DFT results

rhombohedral MgPbSSe (R3m), Ga_Pb defect, substituted fraction x = 1/7 / PET-OMat-S (machine-learned potential) / ΔE_sub 0.73 eV
orthorhombic NiPdSi2 (Pmn21), (100) slab, 8.5 Å thick / PBE (remark: doubtful: it includes the strain energy of another functional's geometry) / surface energy σ 1.54 J m-2
α-ZrSi (Pnma), (100) surface, 3.5 Å film / PET-OMAD-S (machine-learned potential) / surface energy σ 2.39 J m-2
NbWS2Te2 (P-6m2), neutral Te interstitial, 24-atom cell, from the pure elements / r2SCAN+rVV10 (remark: doubtful: it includes the strain energy of another functional's geometry) / E_f 3.76 eV
orthorhombic FeMoP (Pnma), (010) slab, 3.6 Å thick / PBEsol (remark: doubtful) / mean nearest-neighbour distance 2.326 Å / geometric slab thickness excluding atomic radii 2.456 Å / minimum atomic pair distance r_min 2.303 Å
trigonal NbSSe (P-3m1), nanosheet, 2 monolayers / LDA / work function Φ 5.87 eV
WO3 (P4/nmm), neutral O interstitial, 32-atom cell / PBEsol / calculated widest DOS gap near the Fermi level EF 0.339 eV / calculated energy gap between occupied and unoccupied states 0.033 eV; vs observed: undoped WO3 (monoclinic, P21/c): band gap = 2.8 eV
trigonal AlCTaTi (P-3m1), Mo_Ti defect, substituted fraction x = 1/8 / r2SCAN / lattice parameter along the a axis 3.062 Å / c-axis length 13.79 Å / average bond length at the dopant site (3 nearest neighbors) 2.116 Å / ΔV_atom/V_atom -0.667 %
monoclinic GeHfO8SiZr (P2) / r2SCAN / enthalpy of formation -2.88 eV per atom
rhombohedral CdO2Zn (R3m), (11-20) slab, 5.1 Å thick / PBE / conduction band minimum below the vacuum level 4.58 eV
monoclinic Ag2O4SnZn (C2/m), (010) slab, 4.8 Å thick / PBE / mean nearest-neighbour distance 2.009 Å / geometric slab thickness excluding atomic radii 3.393 Å / minimum atomic pair distance r_min 1.940 Å
SnPbS2 (P4/mmm), (110) surface, 11.7 Å film / PBEsol / mean nearest-neighbour distance 2.633 Å / geometric slab thickness excluding atomic radii 8.908 Å / minimum atomic pair distance r_min 2.563 Å
rock-salt ScN (Fm-3m), (001) surface, 11.3 Å film / r2SCAN+D3(BJ)-ATM / ionization potential 3.66 eV
tetragonal CuO4Sr2 (I4/mmm) / PBEsol / enthalpy of formation -1.91 eV per atom
SnWO5 (Pm), V substituting for W (site 1 of 2), 1 in 4 / HSE06 (remark: doubtful) / total magnetic moment per cell 0.002 μ_B / maximum local spin moment 0.132 μ_B
AlNi, (110) surface slab, ≈14 Å thick, Al → Fe substitution at the outermost Al sites / LDA / magnetic moment 0.49 Bohr magnetons per atom